YScO3 (space group #62) by G0W0 from r2SCAN (with r2SCAN's spin-orbit coupling added) => smallest direct bandgap in single-shot GW (G₀W₀) with spin–orbit effects 7.15 eV, computed difference between the direct and fundamental band gaps (G0W0+SOC) 0.04 eV